First-principles data

When Al4CdO8Zn [Cm, no. 8] is calculated with PBE+D3(BJ) (remark: doubtful), the directionally averaged hole effective mass (harmonic mean) is 2.669 m0.